Calculated properties

Within HSE06, a neutral vacant Fe site (Va_Fe) in V-Mo-Fe compound V₆MoFe (Pm3̄, #200) (32-atom supercell) is found to have a N(E) within ~0.4 eV of E_F of 0.862 states/eV per atom. A neutral vacant Fe site (VFe) in FeNiAs (iron nickel arsenide) (P31m, #157) (27-atom supercell) was studied in PBEsol (remark: not the ground state), where its N(E) within ~0.4 eV of E_F equals 0.795 states/eV per atom, its degree of spin polarisation around E_F equals -45.15 %, its total spin magnetic moment of the cell equals 11.4 Bohr magnetons and its highest spin moment of any atom equals 1.846 Bohr magnetons. Within r2SCAN, the Ni-Bi compound NiBi₂ (Pa3̄, #205) is found to have a N(E) within ~0.4 eV of E_F of 0.469 states/eV per atom. Within LDA, NbFeGe (Pnma) (remark: doubtful: it includes the strain energy of another functional's geometry) is found to have an E_f of -0.49 eV per atom. Within r2SCAN, Cs₂PtF₄Cl₂ (I4/mmm, #139) is found to have a cell volume per atom of 22.8 Å^3/atom. A (112̄0) slab of RaO (radium oxide) (approx. thickness 12 Å, Ba instead of the outermost Ra) was studied in r2SCAN, where its conduction band minimum below the vacuum level equals 0.52 eV. Within HSE03, AgInS₂O₈ (C2/m, #12) is found to have a theoretical energy band gap of 3.98 eV. Within PBEsol, a Hf substitutional on Zr (HfZr) in Sc-Zr-Pd compound ScZrPd₆ (P4/mmm, #123) (substitution level 1/4) (remark: doubtful) is found to have a N(E) within ~0.4 eV of E_F of 0.378 states/eV per atom. Within PBEsol, the Ta-Nb-W compound Ta₄Nb₃W (P4/mmm, #123) is found to have a N(E) within ~0.4 eV of E_F of 1.230 states/eV per atom. A (110) film of Pb3SnSe4 (about 12 Å thick ({100} on the underlying cubic axes), with Ge for the outermost Sn) was studied in PBEsol, where its ionization potential equals 4.46 eV. Within PBEsol, a (100)-oriented surface of NpOSe (P4/nmm, #129) (3.8 Å thick layer) is found to have a mean nearest-neighbor separation of 2.423 angstrom, a height difference between the highest and lowest nuclei in the film of 2.951 angstrom and a min. internuclear distance of 2.225 angstrom. A neutral vacant Ti site (VTi) in Ti-Ag-Al compound TiAgAl₃ (R3m, #160) (35-atom cell, chemical potentials of the pure elements) was studied in PBEsol, where its formation energy equals 2.34 eV.